compound  system  method  remark  result
Si-terminated TiSi(210) slab with SiH2I2 adsorbed (bulk axes b < c < a)  -  rev-vdW-DF2  some starts fell apart, so it may be short-lived  ΔZPE_ads -0.02 eV; net charge of the adsorbed species by Bader analysis -0.86 e; change in work function due to adsorption of one adsorbate per 0.97 nm² 0.17 eV; highest harmonic wavenumber of the adsorbate 2129 cm⁻¹
MoOF2 adsorbed on Mo(110)  -  rev-vdW-DF2  some starts fell apart, so it may be short-lived  ΔZPE_ads 0.03 eV; net charge of the adsorbed species by Bader analysis -1.22 e; change in work function due to adsorption of one adsorbate per 1.12 nm² 0.45 eV; highest harmonic wavenumber of the adsorbate 594 cm⁻¹
CH3CH(CH3)OH adsorbate on Rh(111)  -  rev-vdW-DF2  -  ΔZPE_ads 0.01 eV; net charge of the adsorbed species by Bader analysis 0.06 e; change in work function due to adsorption of one adsorbate per 1.01 nm² -0.95 eV; highest harmonic wavenumber of the adsorbate 3495 cm⁻¹
Si2H6 adsorbed on Si-terminated TaSi2(10-12)  -  rev-vdW-DF2  an adsorbate has partly split  ΔZPE_ads 0 eV; net charge of the adsorbed species by Bader analysis -0.81 e; change in work function due to adsorption of one adsorbate per 1.53 nm² -0.23 eV; highest harmonic wavenumber of the adsorbate 2120 cm⁻¹
SiHF3 on the Si-terminated (021) facet of TiSi2 in the C49 structure (axis convention a < c < b)  -  rev-vdW-DF2  -  ΔZPE_ads 0.02 eV; net charge of the adsorbed species by Bader analysis -0.04 e; change in work function due to adsorption of one adsorbate per 1.36 nm² 0.12 eV; highest harmonic wavenumber of the adsorbate 2292 cm⁻¹
CH3C(CH3)C(CH3)CH3 adsorbate on Ru(10-15)  -  rev-vdW-DF2  -  ΔZPE_ads -0.04 eV; net charge of the adsorbed species by Bader analysis -0.15 e; change in work function due to adsorption of one adsorbate per 1.35 nm² -0.71 eV; highest harmonic wavenumber of the adsorbate 3022 cm⁻¹
SiClI3 adsorbed on Si-terminated NiSi2(111)  -  rev-vdW-DF2  -  ΔZPE_ads 0.01 eV; net charge of the adsorbed species by Bader analysis -0.02 e; change in work function due to adsorption of one adsorbate per 1.15 nm² -0.01 eV; highest harmonic wavenumber of the adsorbate 536 cm⁻¹
cyclo[CH2CH2CH2CH2CH2CH2CHCH] surface species on iridium (211)  -  rev-vdW-DF2  -  ΔZPE_ads -0.03 eV; net charge of the adsorbed species by Bader analysis -0.04 e; change in work function due to adsorption of one adsorbate per 1.09 nm² -0.92 eV; highest harmonic wavenumber of the adsorbate 2998 cm⁻¹
Si(CH3)3(N(C(CH3)(NCH(CH3)2))(CH(CH3)2)) adsorbed on Cu(111)  -  rev-vdW-DF2  -  ΔZPE_ads -0.03 eV; net charge of the adsorbed species by Bader analysis -0.04 e; change in work function due to adsorption of one adsorbate per 1.41 nm² -0.46 eV; highest harmonic wavenumber of the adsorbate 3038 cm⁻¹
SiO adsorbed on Si-terminated NbSi2(10-12)  -  rev-vdW-DF2  -  ΔZPE_ads 0.04 eV; net charge of the adsorbed species by Bader analysis -1.00 e; change in work function due to adsorption of one adsorbate per 1.53 nm² -0.03 eV; highest harmonic wavenumber of the adsorbate 553 cm⁻¹
Al(hfac)Cl2 adsorbed on Al-terminated θ-CuAl2(001)  hfac: hexafluoroacetylacetonate  rev-vdW-DF2  -  ΔZPE_ads -0.05 eV; net charge of the adsorbed species by Bader analysis -1.90 e; change in work function due to adsorption of one adsorbate per 1.83 nm² 0.55 eV; highest harmonic wavenumber of the adsorbate 3084 cm⁻¹
cyclo[C(CH2CH3)(SiH3)CHCHCHCH]* on Si-terminated IrSi(011) (lattice axes b < a < c)  -  rev-vdW-DF2  -  ΔZPE_ads 0 eV; net charge of the adsorbed species by Bader analysis -1.07 e; change in work function due to adsorption of one adsorbate per 1.57 nm² -0.36 eV; highest harmonic wavenumber of the adsorbate 3094 cm⁻¹
SiH3F/CoSi(100) with mixed Co/Si termination  -  rev-vdW-DF2  some starts fell apart, so it may be short-lived  ΔZPE_ads 0.01 eV; net charge of the adsorbed species by Bader analysis -0.07 e; change in work function due to adsorption of one adsorbate per 1.17 nm² 0.41 eV; highest harmonic wavenumber of the adsorbate 2109 cm⁻¹
CH3OH adsorbed on Co/Si-terminated CoSi2(110)  -  rev-vdW-DF2  -  ΔZPE_ads 0.06 eV; net charge of the adsorbed species by Bader analysis 0.03 e; change in work function due to adsorption of one adsorbate per 1.21 nm² -0.69 eV; highest harmonic wavenumber of the adsorbate 3598 cm⁻¹
AlH3(N(CH3)3) adsorbed on Al-terminated γ-TiAl(110)  -  rev-vdW-DF2  -  ΔZPE_ads 0.04 eV; net charge of the adsorbed species by Bader analysis -1.25 e; change in work function due to adsorption of one adsorbate per 1.37 nm² -1.29 eV; highest harmonic wavenumber of the adsorbate 3055 cm⁻¹
adsorbed WOCl4 on Si-terminated tetragonal WSi2(112)  -  rev-vdW-DF2  some starts fell apart, so it may be short-lived  ΔZPE_ads 0.01 eV; net charge of the adsorbed species by Bader analysis -1.52 e; change in work function due to adsorption of one adsorbate per 1.24 nm² 0.92 eV; highest harmonic wavenumber of the adsorbate 687 cm⁻¹
CHCOH adsorbate on Ni(111)  -  rev-vdW-DF2  -  ΔZPE_ads 0.06 eV; net charge of the adsorbed species by Bader analysis -0.53 e; change in work function due to adsorption of one adsorbate per 0.85 nm² -0.25 eV; highest harmonic wavenumber of the adsorbate 3557 cm⁻¹
AlCl3(ads) on Al3Ti(110) with Al termination  -  rev-vdW-DF2  -  ΔZPE_ads 0 eV; net charge of the adsorbed species by Bader analysis -1.22 e; change in work function due to adsorption of one adsorbate per 1.4 nm² 0.57 eV; highest harmonic wavenumber of the adsorbate 444 cm⁻¹
CH3OH/RhAl(110) with mixed Al/Rh termination  -  rev-vdW-DF2  -  ΔZPE_ads 0.04 eV; net charge of the adsorbed species by Bader analysis -0.11 e; change in work function due to adsorption of one adsorbate per 1.01 nm² -0.85 eV; highest harmonic wavenumber of the adsorbate 3457 cm⁻¹
SiI2 adsorbate on a Ni/Si-terminated NiSi(010) slab (bulk axes b < a < c)  -  rev-vdW-DF2  -  ΔZPE_ads 0.04 eV; net charge of the adsorbed species by Bader analysis -0.26 e; change in work function due to adsorption of one adsorbate per 1.16 nm² -0.23 eV; highest harmonic wavenumber of the adsorbate 342 cm⁻¹
adsorbed CH3I on silicon-terminated MoSi2(10-11) (hexagonal polymorph)  -  rev-vdW-DF2  -  ΔZPE_ads 0.02 eV; net charge of the adsorbed species by Bader analysis 0.09 e; change in work function due to adsorption of one adsorbate per 1.07 nm² -0.53 eV; highest harmonic wavenumber of the adsorbate 3104 cm⁻¹
NO adsorbed on Mo/N-terminated β-Mo2N(001)  -  rev-vdW-DF2  -  ΔZPE_ads 0.06 eV; net charge of the adsorbed species by Bader analysis -1.28 e; change in work function due to adsorption of one adsorbate per 1.08 nm² 0.27 eV; highest harmonic wavenumber of the adsorbate 791 cm⁻¹
MeCpH adsorbed on Si-terminated PtSi(011) (axes b < a < c)  MeCpH: 1-methylcyclopentadiene  rev-vdW-DF2  -  ΔZPE_ads 0.07 eV; net charge of the adsorbed species by Bader analysis -1.05 e; change in work function due to adsorption of one adsorbate per 1.58 nm² -0.47 eV; highest harmonic wavenumber of the adsorbate 3101 cm⁻¹
AlCl(ads) on RuAl(100) with Al termination  -  rev-vdW-DF2  -  ΔZPE_ads 0.03 eV; net charge of the adsorbed species by Bader analysis -0.70 e; change in work function due to adsorption of one adsorbate per 1.07 nm² 0.60 eV; highest harmonic wavenumber of the adsorbate 267 cm⁻¹